Simulation summary

| formula | case | functional | remark | result |
|---|---|---|---|---|
| hydroxyl-terminated wurtzite ZnO(0001) with bridging OH at a surface density of 5.6 nm⁻² | surface O atom (bonded to Zn, and to Si of the adsorbate; accepting an H bond from O; 0.6 Å above the adsorbate-free surface's top heavy atom) beside reacted SiH4 (split into SiH3 (on O) and H (on Zn)), θ = 0.92 nm⁻² | r²SCAN ΔSCF on r²SCAN+rVV10 geometries | its lab check passed, but had no case like this; the slab has an unscreened polarization field; the slab's own field lowers the top's lines by roughly 0.2 eV against the substrate's; other products may be lower | core-level O 1s binding energy (from the vacuum level of the adsorbate-free surface, calibrated to one measured line) 533.51 eV; core-level O 1s binding-energy shift (relative to the substrate's own line) 0.23 eV; initial-state part of the O 1s shift (relative to the substrate's own line) -0.74 eV |
| amorphous HfO2 with a surface fluorine density of 6.7 nm⁻² | O atom (bonded to H and O, and to Hf of the surface; donating an H bond to F; one of 2 alike) of intact adsorbed H2O2, θ = 0.84 nm⁻² | PBEsol ΔSCF on r²SCAN+rVV10 geometries | its lab check passed, but had no case like this; one small patch, and a learned potential made the glass; the surface is metastable, as it has a lower form; a bond of the surface opens; less sure, as electrons probably drifted into a level that the hole pulls down | core-level O 1s binding energy (from the vacuum level of the adsorbate-free surface, calibrated to one measured line) 540.58 eV; core-level O 1s binding-energy shift (relative to the substrate's own line) 4.80 eV |
| hydroxylated h-La2O3(0001) with 10.0 OH nm⁻² | surface O atom (bonded to H and 2 La, and to In of the adsorbate; donating an H bond to O; 0.2 Å above the adsorbate-free surface's top heavy atom) beside the adsorbed product of the step O-H* + InMe3 → O-InMe2* + CH4, θ = 0.83 nm⁻² | r²SCAN ΔSCF on r²SCAN+rVV10 geometries | its lab check passed, but had no case like this; one of several forms of this termination; the surface is metastable, as it has a lower form; the product may have lower forms; a little less sure, as it converged slowly | core-level O 1s binding energy (from the vacuum level of the adsorbate-free surface, calibrated to one measured line) 534.42 eV |
| silanol-terminated SiO2 (α-cristobalite, (101) face) with 4.9 single ≡Si–OH sites per nm² | surface O atom (bonded to H and Si, and to Co of the adsorbate; level with the adsorbate-free surface's top heavy atom) beside the adsorbed product of the step O-Co(C5H5)* + H2O2 → O-Co(OOH)* + CpH (earlier: CoCp2 binds at O-H and loses Cp as CpH), θ = 0.61 nm⁻² | PBEsol ΔSCF on r²SCAN+rVV10 geometries | its lab check passed, but had no case like this; the product may have lower forms | core-level O 1s binding energy (from the vacuum level of the adsorbate-free surface, calibrated to one measured line) 539.22 eV; core-level O 1s binding-energy shift (relative to the substrate's own line) 1.27 eV |
| hydroxylated α-Al2O3(0001), with 15.3 bridging OH per nm² | O atom (in C4H10AlO4; bonded to O and C) of the adsorbed product of the step O-AlMe(OiPr)* + O3 → O-AlMe(OCMe2-OOOH)* (earlier: AlMe2(OiPr) monomer binds at O-H and loses Me as CH4), coverage 0.73 per nm² | HSE06 ΔSCF on r²SCAN+rVV10 geometries | its lab check passed, but had no case like this; the product may have lower forms; less sure, as electrons probably drifted into a level that the hole pulls down | core-level O 1s binding energy (from the vacuum level of the adsorbate-free surface, calibrated to one measured line) 537.57 eV; core-level O 1s binding-energy shift (relative to the substrate's own line) 3.41 eV |
| TiO2(001) (anatase, hydroxylated, terminal OH at 4.7 nm⁻²) | surface O atom (bonded to O and 2 Ti; 1.5 Å below the adsorbate-free surface's top heavy atom) beside reacted XeF2 (split into Xe (with no bond to the surface) and 2 × F (on Ti)), θ = 0.78 nm⁻² | r²SCAN ΔSCF on r²SCAN+rVV10 geometries | its lab check passed, but had no case like this; the real surface's full reconstruction is left out; other products may be lower | core-level O 1s binding energy (from the vacuum level of the adsorbate-free surface, calibrated to one measured line) 538.01 eV; core-level O 1s binding-energy shift (relative to the substrate's own line) 2.36 eV; initial-state part of the O 1s shift (relative to the substrate's own line) 1.80 eV; final-state (screening) part of the O 1s shift (relative to the substrate's own line) 0.56 eV |
| hydroxylated monoclinic ZrO2 (-111) facet with 4.5 μ-OH groups per nm² | surface O atom (bonded to 3 Zr, and to Si of the adsorbate; 0.6 Å below the adsorbate-free surface's top heavy atom) beside intact adsorbed Si2Cl6, θ = 0.75 nm⁻² | PBEsol ΔSCF on r²SCAN+rVV10 geometries | its lab check passed, but had no case like this; partly dissociated, with a bond stretched by over 18%; a bond of the surface opens | core-level O 1s binding energy (from the vacuum level of the adsorbate-free surface, calibrated to one measured line) 535.63 eV; core-level O 1s binding-energy shift (relative to the substrate's own line) 0.80 eV |
| bare β-Ga2O3(010) | surface O atom (bonded to 2 Ga, and to Ge of the adsorbate; level with the adsorbate-free surface's top heavy atom) beside reacted GeH4 (split into GeH3 (on O) and H (on Ga)), coverage 0.73 per nm² | r²SCAN ΔSCF on r²SCAN+rVV10 geometries | its lab check passed, but had no case like this; the surface is metastable, as it has a lower form; other products may be lower | core-level O 1s binding energy (from the vacuum level of the adsorbate-free surface, calibrated to one measured line) 537.07 eV; core-level O 1s binding-energy shift (relative to the substrate's own line) 0.73 eV; initial-state part of the O 1s shift (relative to the substrate's own line) 0.60 eV; final-state (screening) part of the O 1s shift (relative to the substrate's own line) 0.13 eV |
| bare Al(111) | O atom (in H2O; bonded to 2 H, and to Al of the surface) of reacted H2O2 (split into H2O (on Al) and O (on Al)), coverage 0.91 per nm² | r²SCAN ΔSCF on r²SCAN+rVV10 geometries | its lab check passed, but had no case like this; other products may be lower | core-level O 1s binding energy (from the Fermi level, calibrated to one measured line) 534.73 eV |
| Cl-terminated Si(111) (one Cl per top-layer Si atom) | O atom (bonded to 2 Si of the surface; one of 2 alike) of reacted RuO4 (split into ClO2Ru (with Cl from the slab, on Si) and 2 × O (on Si)), θ = 0.87 nm⁻² | HSE06 ΔSCF on r²SCAN+rVV10 geometries | its lab check passed, but had no case like this; other products may be lower | core-level O 1s binding energy (from the vacuum level of the adsorbate-free surface, calibrated to one measured line) 536.68 eV |
| Ru(0001) surface with a 1/4 ML p(2×2) oxygen adlayer in hcp hollow sites | surface O atom (bonded to Ru, and to Si of the adsorbate; 0.9 Å above the adsorbate-free surface's top heavy atom) beside intact adsorbed SiH2, θ = 0.99 nm⁻² | PBEsol ΔSCF on r²SCAN+rVV10 geometries | its lab check passed, but had no case like this; a bond of the surface opens | core-level O 1s binding energy (from the Fermi level, calibrated to one measured line) 529.21 eV |
| bare (10-10) β-Si3N4 | O atom (bonded to 2 H, and to Si of the surface) of intact adsorbed H2O, θ = 0.76 nm⁻² | HSE06 ΔSCF on r²SCAN+rVV10 geometries | its lab check passed, but had no case like this; less sure, as electrons probably drifted into a level that the hole pulls down | core-level O 1s binding energy (from the vacuum level of the adsorbate-free surface, calibrated to one measured line) 543.06 eV |